DFT results

We ran r2SCAN on Pt7Sc [No. 225] and found that its total magnetic moment per atom is 0.00 Bohr magnetons per atom. We ran r2SCAN+rVV10 on ZnCoLa2NaB [No. 129] and found that its total magnetic moment per atom is 0.02 Bohr magnetons per atom. When tungsten triboride [No. 187] is calculated with r2SCAN, the total magnetic moment per atom is 0.00 Bohr magnetons per atom. When Be4As2O [I-42d] is calculated with r2SCAN+rVV10, the total magnetic moment per atom is 0.00 Bohr magnetons per atom. We ran r2SCAN on Ag2Sr3As3 [No. 15] and found that its total magnetic moment per atom is 0.00 Bohr magnetons per atom. We ran r2SCAN+D4 on BiSb4Te2 [No. 12] and found that its total magnetic moment per atom is 0.00 Bohr magnetons per atom. When iron fluorosulfate [No. 85] is calculated with r2SCAN, the total magnetic moment per atom is 0.00 Bohr magnetons per atom. We ran r2SCAN on Ca2Hf7O16 [P-31c] and found that its total magnetic moment per atom is 0.00 Bohr magnetons per atom. When Pt8Ti8Si7Sb [No. 216] is calculated with r2SCAN, the total magnetic moment per atom is 0.00 Bohr magnetons per atom. When NbTi3Ba2As4O2 [No. 65] is calculated with r2SCAN, the total magnetic moment per atom is 0.00 Bohr magnetons per atom. When SnCN2 [Cm] is calculated with r2SCAN+rVV10, the total magnetic moment per atom is 0.00 Bohr magnetons per atom. When gallium antimonate [No. 113] is calculated with r2SCAN+rVV10, the total magnetic moment per atom is 0.00 Bohr magnetons per atom. We ran r2SCAN+rVV10 on TlBi4V5W4O32 [P1] and found that its total magnetic moment per atom is 0.00 Bohr magnetons per atom. When Sn2Ga2Zr4Cs [No. 65] is calculated with r2SCAN, the total magnetic moment per atom is 0.00 Bohr magnetons per atom. We ran r2SCAN on GaMg4LiF12 [No. 109] and found that its total magnetic moment per atom is 0.00 Bohr magnetons per atom. We ran r2SCAN on GaBiCl4 [No. 81] and found that its total magnetic moment per atom is 0.00 Bohr magnetons per atom. When CoTaB3 [No. 63] is calculated with r2SCAN, the total magnetic moment per atom is 0.00 Bohr magnetons per atom. We ran r2SCAN+rVV10 on aluminum tetraoxycarbide [No. 36] and found that its total magnetic moment per atom is 0.00 Bohr magnetons per atom. When K2BaSiTe4 [P-421c] is calculated with r2SCAN, the total magnetic moment per atom is 0.00 Bohr magnetons per atom. We ran r2SCAN on Ti3BeCs2O8 [No. 7] and found that its total magnetic moment per atom is 0.00 Bohr magnetons per atom. When Ra2BaSrRu2O9 [P63/mmc] is calculated with r2SCAN, the total magnetic moment per atom is 0.00 Bohr magnetons per atom. We ran r2SCAN on Er12Os7 [P-3] (remark: 4f moments left out) and found that its total magnetic moment per atom is 0.00 Bohr magnetons per atom. We ran r2SCAN+rVV10 on CuCaP [No. 194] and found that its total magnetic moment per atom is 0.00 Bohr magnetons per atom. We ran r2SCAN on ordered NaCuMg0.5Zn0.5Te2 [No. 6] and found that its total magnetic moment per atom is 0.00 Bohr magnetons per atom.